crystal	space group	system	functional	remark	result
CaF12Sb2	#5	-	rVV10	-	unit-cell parameter a 5.175 Å; unit cell dimension b 8.900 Å; c-axis lattice parameter 9.748 Å
ZrFeNiPd3	R3m	-	EAM (force field)	-	Γ-point frequency of the computational cell's topmost phonon branch 358.8 cm⁻¹
YNbSi	P4/nmm	(100) surface, 11.9 Å film	r²SCAN	-	computed bandgap energy 0.00 eV
(10-10) AlAs3In2 surface	#186	7.3 Å film	HISS	-	computed direct gap Eg,dir 1.912 eV
Mo3ReS4Se4	#25	neutral hydrogen at an interstitial site (H_i), 24-atom cell	r²SCAN+D3(BJ)	-	displacement d_max of the most displaced host atom 0.057 Å
(110) CuGa4Y5 surface	#123	9.8 Å film	r²SCAN	-	mean NN distance 2.973 Å; film thickness measured between the outermost atomic centers 7.848 Å; shortest interatomic distance d_min 2.775 Å
BaMgBiH	P3m1	-	HSE	-	atomic volume 26.7 Å3/atom
Ag2HgSnTe4	#121	lithium incorporated on the mercury sublattice (Li_Hg), 1 in 4	LDA	doubtful: it includes the strain energy of another functional's geometry	energy of substitution -1.06 eV
(100) AlGa2InO6 surface	#15	9.3 Å film	GGA-PBEsol	-	computed direct gap Eg,dir 2.478 eV
Ta3NbMoS10	R3m	neutral S vacancy (site 4 of 10), 45-atom cell, from the pure elements	mBEEF	doubtful: it includes the strain energy of another functional's geometry	defect formation energy 2.11 eV
Ag3K2LiO8V2	#81	-	HSE	-	computed bandgap energy 3.34 eV
Nb7O9Sr	#123	neutral niobium vacancy (V_Nb) (site 1 of 3), 34-atom cell, from the pure elements	GGA-PBEsol	-	defect formation energy 1.69 eV
(010) BaCu2HfSe4 surface	#23	11.5 Å film	MACE-MPA-0 (machine-learned potential)	-	surface energy σ 0.13 J/m^2
As3Nb8P5	#38	silicon incorporated on the phosphorus sublattice (Si_P) (site 4 of 4), 1 in 10	GGA-PBEsol	-	energy of substitution 1.58 eV
Fr4IrO4	#12	neutral francium vacancy (V_Fr) (6-fold site), 36-atom cell	r²SCAN	not the ground state; doubtful	total spin moment ms of the cell 11 μ_B
(010) Ag2F8GaNi surface	#65	7.4 Å film	r²SCAN+rVV10	-	magnetic moment 0.08 μB per atom